Simulation summary

LaSr3P3 (R3c) / r2SCAN+rVV10 / shear modulus 30 GPa / Young's modulus 75 GPa
WO5Se (P21/m) / r2SCAN+D4 (remark: without LO-TO splitting) / highest zone-center phonon 1030 cm-1
RhLi3 (P63/mmc) / r2SCAN / formation energy 0.08 eV/atom
stannite-type GaZn2CuSe4 / r2SCAN+rVV10 / formation energy -0.69 eV/atom